Computed values

[r2SCAN] Rh₂NiCa₂ (Immm) (remark: metallic, and in good metals electrons carry most of the heat): Pugh's ratio B/G = 2.49, longitudinal wave speed cL = 4.85 km/s, transverse wave speed cT = 2.48 km/s, Debye sound velocity vD = 2.78 km/s, TD = 308 K, minimum lattice contribution to the thermal conductivity = 0.76 W/(m K)
[r2SCAN] Al₈Pt₆Mg (R3̄) (remark: metallic, and in good metals electrons carry most of the heat): Pugh's ratio B/G = 2.04, longitudinal wave speed cL = 5.18 km/s, transverse wave speed cT = 2.82 km/s, Debye sound velocity vD = 3.15 km/s, TD = 371 K, minimum lattice contribution to the thermal conductivity = 0.94 W/(m K)
[r2SCAN+rVV10] C₈H₃NOS₂ (P2₁/c): enthalpy of formation = 0.0 eV/atom
[r2SCAN] Ni₃Sc₇ (P6₃mc): Ni-site Vzz = 6.72 ×10²¹ V/m², EFG asymmetry parameter η at the Ni site = 0.19, size of the Ni NMR quadrupolar coupling CQ = 26.3 MHz, highest-frequency Ni NQR line = 13.2 MHz
[r2SCAN] Mn₂HfGe₂ (I4/mmm): colour parameter L* = 76, redness (a*) = -1, CIELAB b* = 4, colour coordinate C* (CIELAB) = 4
[r2SCAN] AlCu₂Sr (P6₃/mmc): size of the Cu NMR quadrupolar coupling CQ = 32.5 MHz, highest-frequency Cu NQR line = 16.3 MHz, Al-site Vzz = 3.72 ×10²¹ V/m², EFG asymmetry parameter η at the Al site = 0.00, size of the Al NMR quadrupolar coupling CQ = 13.2 MHz, highest-frequency Al NQR line = 3.96 MHz
[r2SCAN] Sc6NiBi2 (P-62m): density of states at the Fermi energy including spin-orbit interaction = 0.66 per eV per atom
[r2SCAN] In₄Ru (Im3̄m): colour parameter L* = 79, redness (a*) = -4, CIELAB b* = 0.00, colour coordinate C* (CIELAB) = 4
[r2SCAN] Mg2MnPt9 (P4/mmm): plasma energy = 5.22 eV, Fermi velocity vF (rms) = 4.39 ×10⁵ m/s, figure of merit ρ0λ = 8.79 ×10⁻¹⁶ Ω m², lowest Drude plasma frequency = 4.57 eV, maximum plasma frequency = 5.52 eV, figure of merit ρλ along the optimal transport axis = 8.03 ×10⁻¹⁶ Ω m²
[r2SCAN] Ra₂LaC₃O₉F (P2₁/m): mean Ra Bader volume = 27.0 Å^3, mean La Bader volume = 17.8 Å^3, mean C Bader volume = 3.3 Å^3, mean O Bader volume = 14.7 Å^3, mean F Bader volume = 15.1 Å^3
[r2SCAN] Al₂CuNiLa (P4/nmm): imaginary part of the dielectric constant due to interband transitions at 0.5 eV = 82, imaginary part of the dielectric constant due to interband transitions at 0.75 eV = 48, imaginary part of the dielectric constant due to interband transitions at 1 eV = 34, imaginary part of the dielectric constant due to interband transitions at 1.25 eV = 25, imaginary part of the dielectric constant due to interband transitions at 1.5 eV = 17, imaginary part of the dielectric constant due to interband transitions at 2 eV = 12
[r2SCAN] CuFe₄Mo (F4̄3m): magnetic moment per atom = 1.2 Bohr magnetons per atom
[r2SCAN with spin–orbit coupling] C₁₇H₁₆N₂O₄ (P1̄): hole-band spin splitting = 0.00 meV, VB spin-splitting coefficient α = 0.00 eV Å, spin splitting ΔCB = 0.00 meV, conduction-band spin-splitting coefficient α = 0.00 eV Å
[r2SCAN+rVV10] Ba6Bi2NS (Fm-3m): plasma energy = 2.35 eV, Fermi velocity vF (rms) = 4.10 ×10⁵ m/s, figure of merit ρ0λ = 37.9 ×10⁻¹⁶ Ω m²
[r2SCAN] Pd₄TiZr₂As₄ (Pm): G = 54.3 GPa, Young's modulus of elasticity = 144 GPa, Poisson's coefficient ν = 0.32, density = 8.12 g/cm3, bulk modulus under hydrostatic loading = 133 GPa, universal anisotropy factor AU = 0.22
[r2SCAN] SnZn₅Ti₂ (Pbam): enthalpy of formation = -0.3 eV/atom